First-principles data

crystal & space group & theory & mean atomic volume [Å^3/atom] \\
\hline
Mn3SbTe3 & #176 & r²SCAN+rVV10 & 27 \\